DFT results

## Sm-Cr-Fe-Ga compound SmCr4Fe2Ga6 in #71
DFT (PBE) results
formation energy per atom: -0.1 eV atom⁻¹

## Zn2SSe in R3m
DFT-LDA results
remark: doubtful: it includes the strain energy of another functional's geometry
formation energy per atom: -0.8 eV atom⁻¹

## palladium cobalt silicide (Pd4Co2Si3) in #38
DFT (PBEsol) results
formation energy per atom: -0.6 eV atom⁻¹

## lithium silver sulfide (LiAgS) in #216
MACE-MPA-0 (machine-learned potential) results
formation energy per atom: -0.7 eV atom⁻¹

## Mg2LaPO2 in #139
DFT-LDA results
remark: doubtful: it includes the strain energy of another functional's geometry
formation energy per atom: -2.1 eV atom⁻¹

## copper selenide (CuSe) in #194
PET-OMAD-S (machine-learned potential) results
remark: doubtful: it includes the strain energy of another functional's geometry
formation energy per atom: -0.1 eV atom⁻¹
expt.: CuSe (α, P63/mmc): formation enthalpy = -39.5 kJ/mol (298.15 K, direct synthesis calorimetry)

## Si4C3Ge in #115
r2SCAN meta-GGA results
formation energy per atom: 0.0 eV atom⁻¹

## barium lithium sulfide (BaLi2S2) in #164
DFT (PBEsol) results
formation energy per atom: -1.6 eV atom⁻¹